First-principles data

r2SCAN ΔSCF run on 2H-WSe2 (space group P63/mmc), vacant Se site neighboring Re on the W site (Va_Se–Re_W), 2H polytype, at the measured lattice, charge +1, atom: W with 5 Se at 2.49 to 2.53 Å and 1 Re at 3.07 Å, 2.5 Å from the defect (remark: such values missed their lab check, which had only other elements) finished: W 4f initial-state CLS vs. defect-free bulk = 0.56 eV